formula & space group & system & method & remark & substitution energy [eV] \\
\hline
ZrCo2Si2 & I4/mmm & Nb_Zr defect, 1 in 5 & BLYP & doubtful: it includes the strain energy of another functional's geometry & 1.42 \\
W3NbS8 & P-6m2 & Sb_S defect (site 3 of 4), 1 in 24 & SevenNet-l3i5 (machine-learned potential) & doubtful: it includes the strain energy of another functional's geometry & 2.02 \\
B2 GaCo & - & Ru_Ga defect, 1 in 16 & r2SCAN+rVV10 & doubtful: it includes the strain energy of another functional's geometry & 0.21 \\
tin monophosphide (SnP) & P-3m1 & Pb_Sn defect, 1 in 18 & PBE & - & 0.15 \\
Cu4InAu3Sn4 & P4mm & Cd substituting for Au (site 3 of 3), 1 in 6 & PET-OMat-S (machine-learned potential) & - & 0.42 \\
eta2-CuAl & - & In_Al defect (next to 5 Al and 6 Cu), 1 in 15 & r2SCAN & doubtful: it includes the strain energy of another functional's geometry & 0.60 \\
ZrHfGe2O8 & I-4 & F_O defect (site 1 of 2), 1 in 16 & PBEsol & doubtful & 1.25 \\
Cd2HgZnTe4 & P3m1 & Bi substituting for Te (next to 3 Hg and 1 Zn), 1 in 16 & LDA & doubtful: it includes the strain energy of another functional's geometry & 1.22 \\
BiNaH6 & R-3 & Sn_Bi defect, 1 in 4 & PBE & - & -0.56 \\
NbW2ReS8 & Pmm2 & Mo substituting for W (site 2 of 2), 1 in 4 & r2SCAN+D3(BJ) & - & -0.25 \\
KMgH3 & Pm-3m & Ba substituting for K, 1 in 8 & optB88-vdW & doubtful: it includes the strain energy of another functional's geometry & 0.15 \\
HgCdSTe & P2 & Sb_Te defect (next to 2 Cd and 2 Hg), 1 in 6 & PBE+D4 & doubtful: it includes the strain energy of another functional's geometry & 0.93 \\
PbCdSSe & R3m & Zn_Cd defect, 1 in 7 & PBEsol & - & 0.25 \\
NbSn2S6 & P-3m1 & As substituting for S (site 3 of 3), 1 in 24 & r2SCAN+D3(BJ) & - & 1.61 \\
titanium aluminide (TiAl) & C2/m & vanadium substituting for Ti, 1 in 18 & r2SCAN+rVV10 & doubtful: it includes the strain energy of another functional's geometry & 0.61 \\
Pt3PdSi4 & Pm & Al substituting for Si (site 3 of 4), 1 in 16 & r2SCAN & doubtful: it includes the strain energy of another functional's geometry & -1.05 \\
LuY2LaO6 & P3m1 & Sn_Lu defect, 1 in 4 & vdW-DF & doubtful: it includes the strain energy of another functional's geometry & 6.45 \\
Ti2WAl9 & P4/mmm & Sc substituting for Ti, 1 in 4 & PBEsol & - & -0.35 \\
ZnSiN2 & R3m & Cu substituting for Zn, 1 in 7 & MACE-MPA-0+D3(BJ) (machine-learned potential) & - & 1.27 \\
iron thiogallate (FeGa2S4) & - & Cu_Fe defect in a sheet, 1 in 4 & PBEsol & - & -0.02 \\
vacancy-ordered double perovskite potassium hexabromoplatinate(IV) & Fm-3m & S_Br defect, 1 in 24 & revTPSS & doubtful: it includes the strain energy of another functional's geometry & 1.94 \\
SnCdMgSiO6 & R3 & Cu_Mg defect, 1 in 4 & PBEsol & - & 5.41 \\
Ga3PAsSb & P3m1 & Te substituting for Sb, 1 in 4 & LDA & doubtful: it includes the strain energy of another functional's geometry & 0.08 \\
Sn3Hf3N8 & R-3m & In_Sn defect (6-fold site), 1 in 6 & PBEsol & - & 1.27 \\